| Formula | Space group | Case | Method | Remark | Result |
|---|---|---|---|---|---|
| 4H-silicon carbide | - | vanadium on the silicon site paired with arsenic on the silicon site, lowest formation energy configuration for each q | HSE06 | the pair may not be bound; not checked against measurements | minimum eigenvalue of the elastic dipole tensor P(q = +2), electron chemical potential at the VBM (positive for a defect that expands the host) -1.5 eV; median eigenvalue of P_ij for q = +2 and E_F = E_v (positive = lattice expansion) 9.2 eV; elastic dipole tensor, max. principal value (q = +2, E_F at VBM, > 0 for expansion) 9.5 eV |
| polar orthorhombic hafnium oxide | Pca2₁ | yttrium–tantalum complex (Y_{Hf}–Ta_{Hf}), lowest formation energy configuration for each q | DD-r2SCAN | not checked against measurements | lowest eigenvalue of the elastic dipole tensor in charge state 0 (positive for lattice expansion) 2.7 eV; P_2 (q = 0), elastic dipole tensor eigenvalue with P_1 ≤ P_2 ≤ P_3 (positive for expansion) 4.5 eV; elastic dipole tensor, max. principal value (q = 0, > 0 for expansion) 8.7 eV |
| rutile tin dioxide | P4₂/mnm | bismuth on the tin site (Bi_{Sn}), lowest formation energy configuration for each q | HSE06 | the supercell may bias an open shell's anisotropy; not checked against measurements | lowest eigenvalue of the elastic dipole tensor in charge state 0 (positive for lattice expansion) 9.8 eV; P_2 (q = 0), elastic dipole tensor eigenvalue with P_1 ≤ P_2 ≤ P_3 (positive for expansion) 11.8 eV; elastic dipole tensor, max. principal value (q = 0, > 0 for expansion) 15.2 eV |
| cubic yttrium oxide | - | zirconium–fluorine complex (Zr_{Y}–F_{O}), lowest formation energy configuration for each q | DD-r2SCAN | not checked against measurements | lowest eigenvalue of the elastic dipole tensor in charge state 0 (positive for lattice expansion) -3.0 eV; P_2 (q = 0), elastic dipole tensor eigenvalue with P_1 ≤ P_2 ≤ P_3 (positive for expansion) 1.2 eV; elastic dipole tensor, max. principal value (q = 0, > 0 for expansion) 3.3 eV |